DFT results

PBE0-D3(BJ) gives gaseous BiH2(NHtBu) a shortest centre–ligand Bi–H bond length of 1.788 Å, a longest Bi-H bond length, centre to ligand of 1.803 Å, a Bi-N bond length (central atom to ligand) of 2.140 Å, a q(Bi) of the central atom, IAO of 0.58 e and a Bader charge of the central Bi atom of 1.06 e.